1. Bi2V4O11 [C2/m]: PBE+U net spin moment 0.00 μB per atom
2. GeTiO4 [F-43m], on the lattice of GeSiO4: HSE06 calculated band gap 6.99 eV